First-principles data

formula, case, functional, remark, result
non-crystalline In–Ga–Zn oxide with [In]:[Ga]:[Zn] = 1:3:6, "Zn atom (with a share of the trapped electrons; neighbours O at 1.90, 2.06 and 2.10 Å; nearest metal In at 2.58 Å; 5.87 Å from the defect) at an O vacancy holding one H (charge -1; as H on metal; the missing O was bonded to 1 In, 1 Ga and 1 Zn; nearest metals Ga at 2.1 Å, Zn at 2.3 Å, Zn at 3.1 Å, In at 3.4 Å and Zn at 3.5 Å)", r2SCAN, "such values missed their lab check; a learned potential made the glass; it may ionize in a larger cell; metals trap two of the electrons, and in HSE06 such forms are almost never as stable as charge +1; the sign means little, as η is near 1", ⁶⁷Zn quadrupole coupling C_Q (eQV_zz/h) -17.9 MHz; ηQ 0.92
low-density non-crystalline InGaZnO4 (mass density 5.24 g/cm³), "Zn atom (bonded to 3 O at 1.87 to 1.96 Å), non-defective cell, melt-quench realization 3", r2SCAN, such values missed their lab check; a learned potential made the glass, ⁶⁷Zn quadrupole coupling C_Q (eQV_zz/h) 46.3 MHz; ηQ 0.45
amorphous In-Zn-O with In:Zn = 1:3, "Zn atom (bonded to 4 O at 1.89 to 2.04 Å) (the lower in coupling of 2 such), non-defective cell, melt-quench realization 3", HSE06 on r2SCAN geometries, such values missed their lab check; a learned potential made the glass, ⁶⁷Zn quadrupole coupling C_Q (eQV_zz/h) -27.5 MHz
amorphous In-Zn-O with In:Zn = 1:2, "Zn atom (bonded to 4 O at 1.96 to 2.09 Å), non-defective cell, melt-quench realization 1", LAK on r2SCAN geometries, such values missed their lab check; a learned potential made the glass, ⁶⁷Zn quadrupole coupling C_Q (eQV_zz/h) 17.1 MHz
non-crystalline In–Ga–Zn oxide with [In]:[Ga]:[Zn] = 1:1:2, "Zn atom (bonded to 4 O; 3.77 Å from the defect) at an O vacancy (charge +2; the missing O was bonded to 2 Ga and 1 Zn; nearest metals Ga at 2.1 Å, Zn at 2.4 Å, Zn at 3.1 Å, Ga at 3.2 Å and Zn at 3.5 Å)", r2SCAN, such values missed their lab check; a learned potential made the glass, ⁶⁷Zn quadrupole coupling C_Q (eQV_zz/h) 14.4 MHz; ηQ 0.86
amorphous In-Zn oxide (In:Zn = 1:1), "Zn atom (bonded to 4 O; 3.77 Å from the defect) at interstitial H (charge -1; as H on metal; nearest metals Zn at 1.6 Å, In at 1.9 Å, Zn at 2.4 Å, Zn at 2.7 Å and In at 2.8 Å)", HSE06 on r2SCAN geometries, such values missed their lab check; a learned potential made the glass; usually not the lowest form at this charge, ⁶⁷Zn quadrupole coupling C_Q (eQV_zz/h) 26.8 MHz
non-crystalline In–Ga–Zn oxide with [In]:[Ga]:[Zn] = 5:1:6, "Zn atom (bonded to 4 O; 3.77 Å from the defect) at an O vacancy (charge 0; the missing O was bonded to 2 In and 2 Zn; nearest metals Zn at 1.7 Å, In at 1.8 Å, In at 2.0 Å, Zn at 2.4 Å and Zn at 3.1 Å)", r2SCAN, such values missed their lab check; a learned potential made the glass, ⁶⁷Zn quadrupole coupling C_Q (eQV_zz/h) 15.2 MHz; ηQ 0.48
amorphous In-Ga-Zn oxide (In:Ga:Zn = 2:1:1), "Zn atom (bonded to 4 O; 2.40 Å from the defect) at interstitial H (charge -1; as H on metal; nearest metals Ga at 1.6 Å, Zn at 2.4 Å, In at 2.7 Å, In at 3.3 Å and In at 3.3 Å)", LAK on r2SCAN geometries, such values missed their lab check; a learned potential made the glass; usually not the lowest form at this charge, ⁶⁷Zn quadrupole coupling C_Q (eQV_zz/h) -24.9 MHz
non-crystalline In–Ga–Zn oxide with [In]:[Ga]:[Zn] = 3:1:1, "Zn atom (bonded to 4 O; 1.84 Å from the defect) at an O vacancy (charge 0; the missing O was bonded to 2 In and 1 Zn; nearest metals In at 1.7 Å, Zn at 1.8 Å, In at 1.9 Å, In at 3.3 Å and Zn at 3.3 Å)", HSE06 on r2SCAN geometries, such values missed their lab check; a learned potential made the glass; it may ionize in a larger cell; includes a lasting rearrangement of the glass, ⁶⁷Zn quadrupole coupling C_Q (eQV_zz/h) 24.1 MHz
amorphous In-Ga-Zn oxide (In:Ga:Zn = 10:1:1), "Zn atom (bonded to 4 O; 3.53 Å from the defect) at interstitial H (charge -1; as H on metal; nearest metals In at 1.9 Å, In at 1.9 Å, In at 2.4 Å, Zn at 2.7 Å and In at 3.0 Å)", LAK on r2SCAN geometries, "such values missed their lab check; a learned potential made the glass; usually not the lowest form at this charge; the sign means little, as η is near 1", ⁶⁷Zn quadrupole coupling C_Q (eQV_zz/h) 22.3 MHz
non-crystalline In–Ga–Zn oxide with [In]:[Ga]:[Zn] = 3:1:2, "Zn atom (bonded to 4 O; 3.58 Å from the defect) at interstitial H (charge -1; as a hydroxyl; nearest metals Ga at 2.3 Å, In at 2.7 Å, In at 2.7 Å, Zn at 3.1 Å and In at 3.2 Å)", HSE06 on r2SCAN geometries, "such values missed their lab check; a learned potential made the glass; metals trap two of the electrons, and in HSE06 such forms are almost never as stable as charge +1; includes a lasting rearrangement of the glass", ⁶⁷Zn quadrupole coupling C_Q (eQV_zz/h) -31.6 MHz
amorphous In-Ga-Zn oxide (In:Ga:Zn = 1:1:4), "Zn atom (bonded to 4 O at 1.89 to 2.01 Å), defect-free, quenched sample 1", HSE06 on r2SCAN geometries, such values missed their lab check; a learned potential made the glass, ⁶⁷Zn quadrupole coupling C_Q (eQV_zz/h) 13.1 MHz
non-crystalline In–Ga–Zn oxide with [In]:[Ga]:[Zn] = 2:2:1, "Zn atom (bonded to 5 O at 1.97 to 2.18 Å), non-defective cell, melt-quench realization 8", HSE06 on r2SCAN geometries, such values missed their lab check; a learned potential made the glass, ⁶⁷Zn quadrupole coupling C_Q (eQV_zz/h) 20.4 MHz
amorphous Ga-Zn oxide (Ga:Zn = 1:1), "Zn atom (bonded to 4 O; 3.67 Å from the defect) at an O vacancy holding one H (charge -1; as H on metal; the missing O was bonded to 1 Ga and 3 Zn; nearest metals Ga at 1.5 Å, Zn at 1.7 Å, Zn at 1.8 Å, Zn at 2.0 Å and Ga at 3.3 Å)", r2SCAN, "such values missed their lab check; a learned potential made the glass; metals trap two of the electrons, and in HSE06 such forms are almost never as stable as charge +1; the sign means little, as η is near 1", ⁶⁷Zn quadrupole coupling C_Q (eQV_zz/h) -20.7 MHz; ηQ 0.95
non-crystalline In–Ga–Zn oxide with [In]:[Ga]:[Zn] = 1:3:2, "Zn atom (bonded to 5 O; 3.85 Å from the defect) at an O vacancy holding one H (charge +1; as H on metal; the missing O was bonded to 1 In and 2 Ga; nearest metals Ga at 1.8 Å, In at 2.1 Å, Ga at 2.8 Å, Ga at 3.2 Å and Ga at 3.2 Å)", LAK on r2SCAN geometries, such values missed their lab check; a learned potential made the glass, ⁶⁷Zn quadrupole coupling C_Q (eQV_zz/h) 16.1 MHz
non-crystalline In–Ga–Zn oxide with [In]:[Ga]:[Zn] = 5:1:3, "Zn atom (bonded to 4 O; 3.45 Å from the defect) at an O vacancy holding one H (charge +1; as H on metal; the missing O was bonded to 2 In, 1 Ga and 1 Zn; nearest metals In at 2.0 Å, In at 2.2 Å, Zn at 2.5 Å, Ga at 2.8 Å and Zn at 3.6 Å)", r2SCAN, such values missed their lab check; a learned potential made the glass; the structure isn't a minimum in HSE06, ⁶⁷Zn quadrupole coupling C_Q (eQV_zz/h) 17.1 MHz; ηQ 0.59
amorphous In-Ga-Zn oxide (In:Ga:Zn = 2:3:1), "Zn atom (bonded to 3 O and 1 H; to 4 O without the defect; 1.74 Å from the defect) at interstitial H (charge -1; as H on metal; nearest metals Ga at 1.6 Å, Zn at 1.7 Å, Ga at 2.5 Å, Ga at 3.0 Å and In at 3.0 Å)", LAK on r2SCAN geometries, such values missed their lab check; a learned potential made the glass; usually not the lowest form at this charge; includes a lasting rearrangement of the glass, ⁶⁷Zn quadrupole coupling C_Q (eQV_zz/h) 23.3 MHz
non-crystalline In–Ga–Zn oxide with [In]:[Ga]:[Zn] = 4:2:3, "Zn atom (bonded to 4 O at 1.87 to 2.03 Å), non-defective cell, melt-quench realization 3", r2SCAN, such values missed their lab check; a learned potential made the glass, ⁶⁷Zn quadrupole coupling C_Q (eQV_zz/h) -17.3 MHz; ηQ 0.71
amorphous Ga-Zn-O with Ga:Zn = 1:2, "Zn atom (bonded to 4 O at 1.91 to 2.05 Å), non-defective cell, melt-quench realization 2", HSE06 on r2SCAN geometries, such values missed their lab check; a learned potential made the glass, ⁶⁷Zn quadrupole coupling C_Q (eQV_zz/h) -24.1 MHz
amorphous In-Ga-Zn oxide (In:Ga:Zn = 2:1:3), "Zn atom (bonded to 4 O; 2.33 Å from the defect) at interstitial H (charge +1; as a hydroxyl; nearest metals Zn at 2.3 Å, In at 2.3 Å, Zn at 2.4 Å, Ga at 2.7 Å and Zn at 3.0 Å)", r2SCAN, such values missed their lab check; a learned potential made the glass, ⁶⁷Zn quadrupole coupling C_Q (eQV_zz/h) -13.9 MHz; ηQ 0.65
amorphous In-Zn-O with In:Zn = 2:1, "Zn atom (bonded to 4 O; 3.94 Å from the defect) at an O vacancy holding one H (charge -1; as H on metal; the missing O was bonded to 3 In and 1 Zn; nearest metals Zn at 1.8 Å, In at 1.8 Å, In at 2.2 Å, Zn at 2.9 Å and In at 3.2 Å)", r2SCAN, "such values missed their lab check; a learned potential made the glass; it may ionize in a larger cell; metals trap two of the electrons, and in HSE06 such forms are almost never as stable as charge +1", ⁶⁷Zn quadrupole coupling C_Q (eQV_zz/h) -15.3 MHz; ηQ 0.55
amorphous Ga-Zn-O with Ga:Zn = 2:1, "Zn atom (bonded to 4 O; 2.40 Å from the defect) at interstitial H (charge -1; as H on metal; nearest metals Zn at 1.6 Å, Zn at 1.7 Å, Zn at 2.4 Å, Zn at 2.8 Å and Ga at 3.5 Å)", LAK on r2SCAN geometries, such values missed their lab check; a learned potential made the glass; usually not the lowest form at this charge; includes a lasting rearrangement of the glass, ⁶⁷Zn quadrupole coupling C_Q (eQV_zz/h) 20.9 MHz
amorphous Ga-Zn oxide (Ga:Zn = 1:5), "Zn atom (bonded to 4 O at 1.90 to 2.02 Å), defect-free, quenched sample 2", HSE06 on r2SCAN geometries, such values missed their lab check; a learned potential made the glass, ⁶⁷Zn quadrupole coupling C_Q (eQV_zz/h) -13.8 MHz
non-crystalline In–Ga–Zn oxide with [In]:[Ga]:[Zn] = 1:2:1, "Zn atom (bonded to 4 O; 3.64 Å from the defect) at an O vacancy (charge +2; the missing O was bonded to 1 In, 1 Ga and 1 Zn; nearest metals Zn at 2.1 Å, Ga at 2.7 Å, In at 2.9 Å, Zn at 3.4 Å and Ga at 3.5 Å)", HSE06 on r2SCAN geometries, such values missed their lab check; a learned potential made the glass; includes a lasting rearrangement of the glass, ⁶⁷Zn quadrupole coupling C_Q (eQV_zz/h) 20.1 MHz